Simulation summary

Hf4ScC4N in I4/mmm, #139 by DFT-r2SCAN => ρ_calc 11.08 g/cc, energy relative to competing phases 23 meV atom⁻¹, cohesive energy of the solid 7.75 eV atom⁻¹, density of states at the Fermi energy 0.11 per eV per atom
Na2Sn3B3N3Se4 in P321 by r²SCAN+rVV10 => ρ_calc 4.43 g/cc
Sc2BaTeSe2S in Cmcm, #63 by DFT-r2SCAN => ρ_calc 4.83 g/cc, energy relative to competing phases 29 meV atom⁻¹, cohesive energy of the solid 4.95 eV atom⁻¹
Ta3Zr2C3N in P3m1, #156 by DFT-r2SCAN => ρ_calc 11.30 g/cc, energy relative to competing phases 3 meV atom⁻¹, cohesive energy of the solid 8.06 eV atom⁻¹, density of states at the Fermi energy 0.21 per eV per atom
Sr7LaCu4CO32As7 in Pm, #6 by r²SCAN+U => ρ_calc 4.40 g/cc
Ti7Au3N5 in P3m1, #156 by DFT-r2SCAN => ρ_calc 9.11 g/cc, cohesive energy of the solid 5.89 eV atom⁻¹, density of states at the Fermi energy 0.545 per eV per atom
Ga3IrNi in P3m1, #156 by DFT-r2SCAN => ρ_calc 10.32 g/cc, energy relative to competing phases 42 meV atom⁻¹, cohesive energy of the solid 4.49 eV atom⁻¹, density of states at the Fermi energy 0.37 per eV per atom
Al4Ni3Mn in R-3m, #166 by DFT-r2SCAN => ρ_calc 5.70 g/cc, energy relative to competing phases 52 meV atom⁻¹, cohesive energy of the solid 4.48 eV atom⁻¹, density of states at the Fermi energy 0.46 per eV per atom
Al4ZnCuCsGe4S12 in I-4, #82 by r²SCAN+rVV10 => ρ_calc 3.36 g/cc, energy relative to competing phases 40 meV atom⁻¹, cohesive energy of the solid 4.15 eV atom⁻¹
MnLiPO4 in I2_12_12_1, #24 by r²SCAN+U => ρ_calc 3.27 g/cc, energy relative to competing phases 41 meV atom⁻¹ [experiment: MnLiPO4 (lithiophyllite, Pnma): density 3.542 g/cm³ (X-ray cell)]
Mn4Cr4Mo4Si23 in C2, #5 by DFT-r2SCAN => ρ_calc 5.63 g/cc, energy relative to competing phases 74 meV atom⁻¹, cohesive energy of the solid 4.74 eV atom⁻¹
Ir2BaP2 in I4/mmm, #139 by r²SCAN+rVV10 => ρ_calc 9.83 g/cc, energy relative to competing phases 22 meV atom⁻¹, cohesive energy of the solid 5.87 eV atom⁻¹, density of states at the Fermi energy 0.48 per eV per atom
CdAg2GeSeS3 in Pc, #7 by DFT-r2SCAN => ρ_calc 5.02 g/cc, energy relative to competing phases 7 meV atom⁻¹, cohesive energy of the solid 3.18 eV atom⁻¹
Al7TlP8S32 in P-4, #81 by HSE06+D3 => ρ_calc 2.69 g/cc
LiMg2Ni3Al2 in P4/mmm by DFT-r2SCAN => ρ_calc 4.13 g/cc, cohesive energy of the solid 3.65 eV atom⁻¹, density of states at the Fermi energy 0.467 per eV per atom
Ga2TaTi2C2 in P-3m1, #164 by DFT-r2SCAN => ρ_calc 7.55 g/cc, cohesive energy of the solid 6.19 eV atom⁻¹, density of states at the Fermi energy 0.43 per eV per atom